Simulation summary

compound, symmetry, system, functional, result
MoNiSi(110) surface, F-43m, 4.0-Å-thick slab, DFT-PBE, magnetic moment 0.00 μB/atom
PdNi7Ge4Si4, Pm, "neutral Pd_Ge (next to 6 Ni and 2 Si), supercell size: 32 atoms", DFT (LDA), density of states N(E) averaged over approximately EF ± 0.4 eV 0.332 states/eV per atom